| Compound | Case | Theory | Remark | Result |
|---|---|---|---|---|
| bare MgO(100) | F atom (bonded to 2 Mg of the surface) of reacted XeF2 (split into Xe (with no bond to the surface) and 2 × F (on Mg)), coverage 0.71 per nm² | r2SCAN ΔSCF on r2SCAN+rVV10 geometries | its lab check passed, but had no case like this; other products may be lower | F 1s BE (vs. E_vac of the adsorbate-free surface, one-point calibration to experiment) 687.71 eV |
| elementary step HCl(ads) + O(ads) → OH(ads) + Cl(ads) on Ni(111) | - | rev-vdW-DF2 | this method missed its lab check; the path may rise further; only an estimate, as no saddle converged; the top lies below the separated reactants or products | activation energy relative to the separately adsorbed reactants -0.07 eV |